DFT results

When an atomically thin sheet of TiMn2S6 is calculated with PBEsol, the work function is 5.70 eV.
We ran r2SCAN+SOC on the hexagonal Hf2As(10-10) surface [No. 189] (t_film = 18.7 Å) and found that its work function is 3.97 eV.
When monoclinic Zr4Ta2C5 [No. 12] is calculated with MACE-MPA-0 (machine-learned potential), the shear modulus (Hill average) is 148.1 GPa, the Young's modulus (Hill average) is 366.2 GPa, the Poisson's ratio (Hill average) is 0.236, the longitudinal speed of sound in a polycrystal is 6.964 km/s, the transverse speed of sound in a polycrystal is 4.092 km/s and the elastic Debye temperature is 568.1 K.
We ran SevenNet-l3i5 (machine-learned potential) on Au3O4 [P21/c] and found that its shear modulus (Hill average) is 28.26 GPa, its Young's modulus (Hill average) is 73.92 GPa, its Poisson's ratio (Hill average) is 0.308, its longitudinal speed of sound in a polycrystal is 3.106 km/s, its transverse speed of sound in a polycrystal is 1.636 km/s and its elastic Debye temperature is 222.3 K.
When Ca replacing Nb (site 2 of 2) in hexagonal niobium diselenide (NbSe2) [No. 194] (1/12 substitution) is calculated with PBEsol+DMFT, the largest lasting moment of a d shell in the paramagnet is 0.294 μB and the largest instantaneous moment of a d shell is 1.724 μB.
We ran HISS on the (110) surface of Ag9Cu [C2/m] (11.2 Å film) and found that its work function is 4.03 eV.
We ran PET-MAD-S 1.6 (machine-learned potential) on the (110) surface of Ta4Nb5Rh [P4/mmm] (9.2 Å film) and found that its surface energy is 2.35 J/m2.
We ran PBEsol on Ca substituting for Ag (site 4 of 4) in Ag4HgGe2S7 [Cc] (1 in 8) and found that its substitution energy is -2.66 eV.
When W replacing Ta in rhombohedral TaNbCo3Cu [No. 160] (1/4 substitution) is calculated with r²SCAN, the density of states within about 0.4 eV of the Fermi level is 1.249 states/eV per atom.
We ran PBEsol on monoclinic Mg3Au2Ge4 [No. 12] (remark: doubtful) and found that its density of states within about 0.4 eV of the Fermi level is 0.314 states/eV per atom.
We ran HSE06 on Cd substituting for Ag (next to 9 Ag and 5 Sc) in Sc2Ag3 [I4/mmm] (1 in 15) and found that its density of states within about 0.4 eV of the Fermi level is 0.485 states/eV per atom.
We ran SG4 on orthorhombic TaPt2Ni [No. 59] and found that its calculated band gap is 0.00 eV.
We ran r²SCAN on Ta replacing Ge in hexagonal Sc5Ge3 [No. 193] (1/12 substitution) and found that its substitution energy is 4.17 eV.
When tetragonal LaMnGe [No. 129] is calculated with PBEsol+DMFT, the largest lasting moment of a d shell in the paramagnet is 3.583 μB and the largest instantaneous moment of a d shell is 3.727 μB.
When C substituting for O (next to 2 V) in HfV2O7 [Pa-3] (1 in 28) is calculated with PBEsol+SOC (remark: doubtful: differences from other cells or methods may come from unequal k-meshes, smearings or other settings), the largest spin moment on one atom is 0.689 μB.
We ran r²SCAN on the (11-20) surface of CsHgBiF6 [P312] (6.2 Å film) and found that its calculated smallest direct gap is 4.529 eV.